Calculated properties

compound	system	theory	remark	result
Si-terminated C49-TiSi$_{2}$(021) surface with one Si atom 5.1 Å below it replaced by Rh	lattice constants in the order a < c < b	RPBE on rescaled rev-vdW-DF2 geometries	the same calculation in rev-vdW-DF2 missed its lab check on pure metals; the real surface would probably be partly covered by its own adatoms	substitution energy (Rh taken from solid Rh, Si returned to solid Si) -0.04 eV
substitutional Nb atom in the top layer of Ru(10$\bar{1}$0)	-	r²SCAN+rVV10 on rescaled rev-vdW-DF2 geometries	the same calculation in rev-vdW-DF2 missed its lab check on pure metals	substitution energy (Nb taken from solid Nb, Ru returned to solid Ru) -1.22 eV; segregation energy (from the like site 4.6 Å deep, negative if this site is favored) -0.58 eV